First-principles data

At the PBE level, InGaTe₂ (R3m, No. 160) (remark: doubtful: it includes the strain energy of another functional's geometry) shows a formation energy of -0.32 eV per atom.
At the PBE level, MoWN₂ (P3m1, No. 156) (+1% biaxial strain in (101̄0), no Poisson relaxation) shows a mean distance to the nearest neighbour of 2.192 Å, a shortest distance from N to its first shell of neighbours of 2.182 Å and a longest distance from N to its first shell of neighbours of 2.222 Å.
At the PBEsol level, M'-YTaO4 (P2/c) (-2.25% biaxial strain in the (001) plane, other dimensions held) (remark: doubtful) shows an energy relative to the unstrained cell of 15.34 meV/atom.
At the GW (G0W0@PBEsol) level, Tl₃SbTe₃ (R3m, No. 160) ([0001], [112̄0] shear strain component = +6.75%) shows a calculated smallest direct gap of 0.437 eV.